Simulation summary

Nb2Ta [Cmcm]
functional: BLYP
calculated Eg: 0.00 eV

LuO4V [P2/c]
functional: HSE06
calculated Eg: 3.32 eV
lab value: LuO4V (I41/amd): band gap = 3.8 eV (single crystal)

BeCd2MgTe4 [Pm]
functional: HSE06
calculated Eg: 2.23 eV

Cd2Mg3O5 [Immm]
functional: HSE06
calculated Eg: 2.81 eV

KTaO3 [Pm-3m], -1.2% uniaxial strain along [001]
functional: LDA
calculated Eg: 2.06 eV
lab value: unstrained KTaO3 (perovskite, Pm-3m): band gap = 3.6 eV

Ga2Ge2In2SeTe5 [Amm2]
functional: HISS
calculated Eg: 0.00 eV

IrPt3 [P4/mmm]
functional: LDA
calculated Eg: 0.00 eV

Ca2InIrN [P4/mmm]
functional: r2SCAN+SOC
calculated Eg: 0.00 eV

Zr6PtAl2 [P-62m]
functional: HSE06
calculated Eg: 0.00 eV

AgBrI2K2 [Immm], on the lattice of K2NaI2Br
functional: HSE06
calculated Eg: 3.31 eV

GeSi [Imm2], at 0.5 GPa
functional: LMBJ
calculated Eg: 0.62 eV
lab value: Si0.5Ge0.5 (alloy, amorphous): optical gap = 1.45 eV (film, hydrogenated a-Si,Ge:H, about 50 at.% Ge, glow discharge, Tauc plot)

AlZn2SbSO5 [P1], on the lattice of ScZn2SbSO5
functional: HLE17
calculated Eg: 0.79 eV

AlAs2Ga [P3m1], +1.5% biaxial strain in the (0001) plane
functional: HSE06
calculated Eg: 1.38 eV

As2O3 [P31c], at 5 GPa
functional: PBEsol
calculated Eg: 2.30 eV
lab value: As2O3 (monoclinic, P21/c) at ambient pressure: band gap = 4.0 eV

wurtzite BeO [P63mc]
functional: HSE06
calculated Eg: 9.52 eV
lab value: band gap = 10.59 eV (wurtzite)

AgGaSe2 [R-3m]
functional: HSE06
calculated Eg: 0.80 eV
lab value: AgGaSe2 (chalcopyrite, I-42d): band gap = 1.8 eV (298 K)